Crystal  Symmetry  Method  Result
β-silver bismuth diselenide  -  r²SCAN shifted to the HSE06 gap  calculated blueshift of the absorption onset from the bandgap 0.68 eV; direct absorption onset at α = 10 μm⁻¹ 1.83 eV; direct absorption coefficient at 589 nm 23 per μm; η_max of an ideal 0.5 μm thick solar cell (direct transitions only) 11.8 %
Ba2Zn4AlGe3  P-4m2  DFT-r2SCAN  avg. Bader charge (Ba) 1.21 e; avg. Bader charge (Zn) -0.10 e; avg. Bader charge (Al) 0.43 e; avg. Bader charge (Ge) -0.81 e
C3H9SBr  P21/m  DFT-HSE06  calculated Eg^dir 5.54 eV; calculated Eg (with SOC) 5.39 eV
Ca3Rh4Ga4  I-43m  DFT-r2SCAN  mean Bader atomic volume of calcium 14.8 Å^3; mean Bader atomic volume of rhodium 23.0 Å^3; mean Bader atomic volume of gallium 20.6 Å^3
Mg2Pd5In  Pbam  DFT-r2SCAN  ωp 4.56 eV; root-mean-square Fermi velocity 7.91 ×10⁵ m/s; product of resistivity and mean free path 19.6 ×10⁻¹⁶ Ω m²; minimum plasma energy ħω_p 4.37 eV; Drude plasma energy (maximum over directions) 4.88 eV; figure of merit ρλ along the optimal transport axis 18.3 ×10⁻¹⁶ Ω m²
Zr5AuZn4  P4/mmm  DFT-r2SCAN  ωp 2.43 eV; root-mean-square Fermi velocity 3.44 ×10⁵ m/s; product of resistivity and mean free path 30.4 ×10⁻¹⁶ Ω m²; minimum plasma energy ħω_p 1.47 eV; Drude plasma energy (maximum over directions) 2.79 eV; figure of merit ρλ along the optimal transport axis 23.6 ×10⁻¹⁶ Ω m²
WMoTe3Se  P-6m2  DFT-HSE06  calculated energy band gap 0.65 eV
Ca2PaIr2  C2/c  DFT-r2SCAN  Fermi-level density of states 0.44 per eV per atom
MgPdAg2  P4/mmm  DFT-r2SCAN  real part of the relative permittivity at 633 nm -14; dielectric loss factor ε″ at 633 nm wavelength 8.5
Sr2Pt4AgSn3  P-4m2  DFT-r2SCAN  crystal density 10.3 g/cm3
Pd5Bi2Se2  C2/m  DFT-r2SCAN  CIE 1976 lightness 80; a* -1; b* 2; CIELAB chroma C* 2
Ta2Se8I  I422  r²SCAN+rVV10  enthalpy of formation -0.58 eV atom⁻¹